DFT results

We ran r²SCAN on a Ga atom (bonded to 5 O; 2.34 Å from the defect) at interstitial H (charge -1; as a hydroxyl; nearest metals Ga at 2.3 Å, Ga at 2.3 Å, Ga at 2.7 Å, In at 2.8 Å and In at 2.9 Å) in amorphous oxide with a metal composition of In:Ga:Zn = 2:3:1 (remark: not checked against measurements; a learned potential made the glass; metals trap two of the electrons, and in HSE06 such forms are almost never as stable as charge +1; without the cell's charged background, about 0.2 eV higher per unit of positive charge; with the core hole its sign may differ) and found that its Ga 1s binding energy shift without final-state effects, relative to the Ga average in the defect-free film is 0.29 eV and its Ga 1s binding energy shift without final-state effects, relative to the same atom in the absence of the defect is 0.03 eV.
We ran r²SCAN on a Ga atom (bonded to 4 O; 3.47 Å from the defect) at an O vacancy holding one H (charge +1; as H on metal; the missing O was bonded to 1 Ga and 2 Zn; nearest metals Ga at 1.7 Å, Zn at 2.0 Å, Zn at 2.1 Å, Ga at 3.0 Å and Zn at 3.4 Å) in amorphous gallium zinc oxide with an atomic Ga:Zn ratio of 1:2 (remark: not checked against measurements; a learned potential made the glass; without the cell's charged background, about 0.2 eV higher per unit of positive charge; with the core hole its sign may differ) and found that its Ga 1s binding energy shift without final-state effects, relative to the Ga average in the defect-free film is 0.44 eV and its Ga 1s binding energy shift without final-state effects, relative to the same atom in the absence of the defect is 0.09 eV.
When a Ga atom (bonded to 4 O; 3.44 Å from the defect) at interstitial H (charge -1; as a hydroxyl; nearest metals Zn at 2.2 Å, Ga at 2.6 Å, Ga at 2.7 Å, Ga at 2.8 Å and Ga at 2.9 Å) in amorphous gallium zinc oxide with an atomic Ga:Zn ratio of 5:1 is calculated with r²SCAN (remark: not checked against measurements; a learned potential made the glass; metals trap two of the electrons; includes a lasting rearrangement of the glass; without the cell's charged background, about 0.2 eV higher per unit of positive charge; with the core hole its sign may differ), the Ga 1s binding energy shift without final-state effects, relative to the Ga average in the defect-free film is 0.23 eV and the Ga 1s binding energy shift without final-state effects, relative to the same atom in the absence of the defect is 0.17 eV.
When a Ga atom (bonded to 4 O; 1.38 Å from the defect) at an O vacancy (charge +2; the missing O was bonded to 3 Ga; nearest metals Ga at 1.4 Å, Ga at 2.2 Å, Ga at 2.4 Å, Ga at 3.4 Å and Ga at 3.5 Å) in amorphous In-Ga oxide (In:Ga = 1:5) is calculated with r²SCAN (remark: not checked against measurements; a learned potential made the glass; the structure isn't a minimum in HSE06; includes a lasting rearrangement of the glass; without the cell's charged background, about 0.2 eV higher per unit of positive charge; with the core hole its sign may differ), the Ga 1s binding energy shift without final-state effects, relative to the Ga average in the defect-free film is 0.26 eV and the Ga 1s binding energy shift without final-state effects, relative to the same atom in the absence of the defect is 0.09 eV.
When a Ga atom (with a share of the trapped electrons; neighbours O at 1.91, 1.92 and 2.05 Å; nearest metal Zn at 2.42 Å; 4.29 Å from the defect) at interstitial H (charge -1; as a hydroxyl; nearest metals Zn at 2.4 Å, Zn at 2.5 Å, Ga at 2.6 Å, Ga at 2.7 Å and Zn at 2.7 Å) in amorphous gallium zinc oxide with an atomic Ga:Zn ratio of 1:1 is calculated with r²SCAN (remark: not checked against measurements; a learned potential made the glass; metals trap two of the electrons; includes a lasting rearrangement of the glass; without the cell's charged background, about 0.2 eV higher per unit of positive charge; with the core hole its sign may differ), the Ga 1s binding energy shift without final-state effects, relative to the Ga average in the defect-free film is -0.07 eV and the Ga 1s binding energy shift without final-state effects, relative to the same atom in the absence of the defect is -0.23 eV.
When a Ga atom (bonded to 4 O; 3.57 Å from the defect) at an O vacancy with one H 3.5 Å away (charge -1; as H on metal; the missing O was bonded to 1 In, 1 Ga and 1 Zn; the metals nearest to the vacant site are Zn at 1.7 Å, In at 1.9 Å, In at 2.4 Å, Zn at 3.3 Å and In at 3.4 Å) in amorphous oxide with a metal composition of In:Ga:Zn = 2:1:2 is calculated with r²SCAN (remark: not checked against measurements; a learned potential made the glass; it may ionize in a larger cell; metals trap two of the electrons, and in HSE06 such forms are almost never as stable as charge +1; without the cell's charged background, about 0.2 eV higher per unit of positive charge; with the core hole its sign may differ), the Ga 1s binding energy shift without final-state effects, relative to the Ga average in the defect-free film is -0.63 eV and the Ga 1s binding energy shift without final-state effects, relative to the same atom in the absence of the defect is -0.02 eV.
We ran r²SCAN on a Ga atom (bonded to 5 O; 4.00 Å from the defect) at an O vacancy (charge 0; the missing O was bonded to 1 In and 2 Ga; nearest metals In at 1.3 Å, Ga at 1.6 Å, In at 3.5 Å, Ga at 3.5 Å and Ga at 3.5 Å) in amorphous In-Ga oxide (In:Ga = 1:1) (remark: not checked against measurements; a learned potential made the glass; includes a lasting rearrangement of the glass; with the core hole its sign may differ) and found that its Ga 1s binding energy shift without final-state effects, relative to the Ga average in the defect-free film is 0.29 eV and its Ga 1s binding energy shift without final-state effects, relative to the same atom in the absence of the defect is -0.14 eV.
We ran r²SCAN on a Ga atom (bonded to 4 O; 3.33 Å from the defect) at an O vacancy holding two H (charge +2; as one H on metal and a hydroxyl; the missing O was bonded to 2 Ga and 1 Zn; nearest metals Ga at 1.8 Å, Ga at 1.9 Å, Zn at 3.2 Å, Ga at 3.4 Å and Ga at 3.5 Å) in amorphous gallium zinc oxide with an atomic Ga:Zn ratio of 2:1 (remark: not checked against measurements; a learned potential made the glass; without the cell's charged background, about 0.2 eV higher per unit of positive charge; with the core hole its sign may differ) and found that its Ga 1s binding energy shift without final-state effects, relative to the Ga average in the defect-free film is 0.23 eV and its Ga 1s binding energy shift without final-state effects, relative to the same atom in the absence of the defect is 0.07 eV.